First-principles data

compound; case; functional; remark; result
SiO₂(101) (α-cristobalite, OCH₃ coverage 4.9 nm⁻²); reaction OMe* + aniline → NHPh* + MeOH, 1.63 nm² cell; HSE06-D3(BJ)//r²SCAN+rVV10; r2SCAN+rVV10 missed its lab check on barriers; "activation barrier from the adsorbed state 2.06 eV; ETS relative to the separated reactants 1.40 eV"
otherwise clean Si (001)-2×1 surface with +1.5% in-plane lattice strain; reaction H* + H* → H2(g) (recombinative desorption) at the two atoms of one dimer (Si-H and Si-H), 2.44 nm² cell; r²SCAN+rVV10; this method missed its lab check on barriers; "activation energy 2.48 eV; ΔE‡_rev (adsorbed products) 0.40 eV"